Simulation summary

[r2SCAN+rVV10] P4/nmm LaSF(001) on Fm-3m CaS(100): ideal work of separation (W_sep) = 1.15 J/m^2, shortest interfacial contact distance = 2.70 Å, potential step due to the interface dipole = 1.61 eV
[r2SCAN+rVV10] palmierite-type Sr3V2O8(0001) on α-BiNbO4(010): ideal work of separation (W_sep) = 1.05 J/m^2, shortest interfacial contact distance = 2.20 Å, potential step due to the interface dipole = -0.511 eV